Computed values

* Ga₂Al₃NP₄ (Cm, #8), cadmium dopant on a gallium site (next to 4 P), 1 in 6: PBEsol lattice constant a 12.37 Å, lattice constant b 3.680 Å, lattice constant c 9.179 Å, mean distance from the doped site to its 4 nearest neighbours 2.474 Å, change in volume per atom 1.160 %
* InGa3PAs3 (Pm), S substituting for As (next to 2 Ga and 2 In), 1 in 12: PBEsol lattice constant a 5.728 Å, lattice constant b 4.018 Å, lattice constant c 8.110 Å, mean distance from the doped site to its 4 nearest neighbours 2.535 Å, change in volume per atom 0.317 %
* elemental silicon-I, substitutional tin dopant, 1 in 54: PBEsol lattice constant a 5.457 Å, mean distance from the doped site to its 4 nearest neighbours 2.518 Å, change in volume per atom 1.089 %
* W₂Mo₂S₇Te (P1, #1), phosphorus dopant on a sulfur site (site 7 of 7), 1 in 14: rVV10 lattice constant a 3.266 Å, lattice constant b 5.641 Å, lattice constant c 13.17 Å, mean distance from the doped site to its 3 nearest neighbours 2.452 Å, change in volume per atom -0.196 %
* Bi₂Sb₂SeTe₅ (P2/m, #10): PBE+D3(BJ) lattice constant a 7.412 Å, lattice constant b 4.285 Å, lattice constant c 10.32 Å, density 7.178 g/cm³, mean distance to the nearest neighbour 3.026 Å, β of the conventional cell 103.4 °
* LaRu₄P₁₂ (Im-3, #204), cobalt dopant on a ruthenium site, 1 in 8: r²SCAN lattice constant a 8.055 Å, mean distance from the doped site to its 6 nearest neighbours 2.298 Å, change in volume per atom -1.111 %
* ZrNbN₂ (Pmma, #51), oxygen dopant on a nitrogen site (next to 2 Nb and 4 Zr), 25% O: PBEsol lattice constant a 5.549 Å, lattice constant b 3.036 Å, lattice constant c 5.278 Å, mean distance from the doped site to its 6 nearest neighbours 2.271 Å, change in volume per atom 0.404 %
* WC-type NbN (P-6m2), Sn substituting for Nb, under +0.75% of biaxial strain in the (0001) plane, 12.5% Sn: PBEsol lattice constant a 2.956 Å, lattice constant c 2.898 Å, mean distance from the doped site to its 6 nearest neighbours 2.363 Å, change in volume per atom 1.760 %